Within r2SCAN+rVV10, P-6m2 MoP(10-11) on P4mm BaTiO3(100) is found to have a minimum atom–atom distance between film and substrate of 2.12 angstrom and a dipole-induced potential shift at the interface of -0.19 eV.